Calculated properties

Compound	Space group	Method	Shear modulus [GPa]	Young's modulus (Y) [GPa]	measured
YHf2WRe5	Cmcm, no. 63	r²SCAN	74	200	-
Cs3Ga2AsSe3	Pnma	r2SCAN+rVV10	10	27	-
IrCu	R-3m	r²SCAN	107	281	-
Zn5Ga10Ge5As6P14	P1, no. 1	r²SCAN	53	131	-
Zr20Sb12N3I	P-31m, no. 162	r²SCAN	58	147	-
Li2Ag8Pb5Mg5S20	I-4, no. 82	r2SCAN+rVV10	33	85	-
Ta4Ru5	I4/mmm	r²SCAN	43	121	-
Ca5Te3	I4/mmm, no. 139	r2SCAN+rVV10	20	49	-
MgSc6In7Te14	R-3, no. 148	r2SCAN+rVV10	25	62	-
NaCa3SbO6	R-3c	r²SCAN	58	145	-
Y2BiSb	R-3m	r²SCAN	38	94	-
Li3In3SiTe4Se4	P2, no. 3	r2SCAN+rVV10	13	34	-
In3Se4	R-3m, no. 166	r2SCAN+rVV10	20	51	-
AlHf4N3	P63/mmc	r²SCAN	134	330	-
ZnNi9O10	P-1, no. 2	r2SCAN+U	104	267	-
PbTiSnO6	P-1	r2SCAN+rVV10	77	202	-
MnGa2	P-1, no. 2	r²SCAN	26	71	-
FeRuIrGe	P4/nmm, no. 129	r²SCAN	73	198	-
CsLaTe2	C2/m, no. 12	r2SCAN+rVV10	13	34	-
alpha-Nb2C	Pnma, no. 62	r²SCAN	127	323	-
karrooite (MgTi2O5)	Cmcm	r2SCAN+U	80	208	Young's modulus = 250 GPa (298 K)
Ba5SiB2N6	Imm2	r2SCAN+rVV10	30	78	-
SrCa3Ni13	R3m	r²SCAN	36	91	-
MgZnSe4	P21/c	r²SCAN	33	84	-